compound & symmetry & system & functional & trap level E$_{t}$ − E$_{v}$ (0/1−) [eV] & trap depth E$_{c}$ − E$_{t}$ (0/1−) [eV] & trap level E$_{t}$ − E$_{v}$ (1−/2−) [eV] & trap depth E$_{c}$ − E$_{t}$ (1−/2−) [eV] \\
\hline
galena (lead sulfide) & Fm$\bar{3}$m & missing Pb atom (VPb) & hybrid DFT (HSE06) & 0.00 & 0.81 & 0.00 & 0.81 \\